PBEsol ΔSCF on r²SCAN+rVV10 geometries gives a surface Ga atom (bonded to 2 As, and to O of the adsorbate; 0.5 Å below the adsorbate-free surface's top heavy atom) beside reacted H2O2 (split into H2O (on Ga) and O (on As and Ga)) on bare GaAs (110) substrate (0.74 nm⁻² coverage) (remark: its lab check passed, but had no case like this; other products may be lower) a core-level Ga 2p3/2 binding-energy shift (relative to the substrate's own line) of 0.44 eV.
HSE06 ΔSCF on r²SCAN+rVV10 geometries predicts that a surface Ga atom (bonded to 3 O, and to N of the adsorbate; level with the adsorbate-free surface's top heavy atom) beside the adsorbed product of the step NH3 → NH2* + H* (NH3 dissociates at a bond to H) on bare β-Ga2O3(010) (coverage 0.73 per nm²) (remark: its lab check passed, but had no case like this; the surface is metastable, as it has a lower form; the product may have lower forms) has a core-level Ga 2p3/2 binding-energy shift (relative to the substrate's own line) of -0.11 eV.